First-principles data

We ran DFT (PBEsol) on Ba2IrAgC in No. 123 and found that its density of states within about 0.2 eV of the Fermi energy is 0.452 states/eV per atom, its Hill shear modulus is 26.87 GPa, its polycrystalline Young's modulus (Hill) is 70.42 GPa, its elastic stiffness coefficient c11 is 97.72 GPa, its elastic stiffness coefficient c12 is 23.70 GPa and its elastic stiffness coefficient c13 is 16.46 GPa.